Computed values

Calculations on RbBaSbSe$_4$ [P2$_1$/m, #11] with r2SCAN+rVV10 yield a volume of 34.5 Å³ per atom.

With r2SCAN+rVV10, we obtain for RbCeSe$_2$ [R$\bar{3}$m, #166] a net moment of 0.00 μB per atom.

Calculations on Ca2RuAuN [P4/mmm] with r²SCAN yield a volume of 18.9 Å³ per atom.

With r²SCAN, we obtain for MgCu$_2$Zn [Fm$\bar{3}$m, #225] a states at the Fermi level per eV per atom of its element (Cu 3d) of 0.062 and a states at the Fermi level per eV per atom of its element (Zn 3d) of 0.006.

Calculations on LiTlMgF$_6$ [P4$_2$nm, #102] with r2SCAN shifted to the HSE06 gap yield an onset of direct absorption at 1 per μm of 5.91 eV, a calculated onset above band gap of 0.49 eV, an onset of direct absorption at 10 per μm of 6.10 eV, a direct absorption at 589 nm of 0.00 per μm and an efficiency of an ideal solar cell 0.5 μm thick by direct absorption of 0.0 %.

With r²SCAN, we obtain for NaInSi$_2$O$_6$ [C2/c, #15] a bulk over shear modulus of 1.94, a longitudinal sound speed of 6.71 km/s, a transverse sound speed of 3.71 km/s, a mean sound speed of 4.13 km/s, a Debye temperature of 543 K and a minimum lattice thermal conductivity of 1.5 W/(m K).

Calculations on LaY$_3$B$_{24}$ [Pmmm, #47] with r²SCAN yield a wavelength (dip in reflectance) of 630 nm and a reflectance (dip in reflectance) of 5 %.

Calculations on LaSc$_2$Zn [P4/mmm, #123] with r²SCAN yield a net moment of 0.00 μB per atom.

With r²SCAN, we obtain for SrPd5P3 [Cmcm] an interband ε2 (3 eV) of 8.4 and an interband ε2 (5 eV) of 5.8.

Calculations on ScPt6Al [P4/mmm] with r²SCAN yield a unscreened plasma energy of free electrons of 4.60 eV, a least unscreened plasma energy over polarisations of 4.41 eV, a lowest plasmon of 20.79 eV, a sunlight absorbed by an opaque piece of 41 %, a daylight through a 10 nm film of 15 % and a width of hyperbolic range of 0.00 eV.

With r²SCAN, we obtain for Ba2Sr2PdAu2 [C2/m] a resistivity times mean free path along worst axis of 39.1 ×10⁻¹⁶ Ω m².

With r2SCAN+U, we obtain for MgCrV(PO$_4$)$_2$F$_2$ [P1, #1] an electrons per atom (filled shells, Cr 3d) of 4.0, a band centre from the valence band top (filled shells, Cr 3d) of -3.01 eV, an electrons per atom (filled shells, V 3d) of 3.0, a band centre from the valence band top (filled shells, V 3d) of -2.32 eV, an electrons per atom (filled shells, P 3p) of 1.0 and a band centre from the valence band top (filled shells, P 3p) of -6.56 eV.

With r²SCAN, we obtain for Sc$_3$RuGe$_3$ [C2/m, #12] a mean interband ε2 from 800 to 2500 nm of 29.

With GW (G₀W₀@HSE06), we obtain for Cs$_2$SnI$_6$ double perovskite a calculated band gap of 1.77 eV.

Calculations on La$_2$Sc$_2$Pt$_2$O [I4/mmm, #139] with r²SCAN yield an electrons per atom (filled shells, Pt 5d) of 8.9, a band centre from the Fermi level (filled shells, Pt 5d) of -3.59 eV, an electrons per atom (filled shells, O 2p) of 4.9 and a band centre from the Fermi level (filled shells, O 2p) of -5.97 eV.

Calculations on Zr$_4$Co$_4$Si$_7$ [I4/mmm, #139] with r²SCAN yield a states at the Fermi level of 0.37 per eV per atom.